Calculated properties

With PBE+D3(BJ), we obtain for a sheet of Ta3VSe8 (space group C2/m) (2 layers) a vacuum work function of 4.85 eV.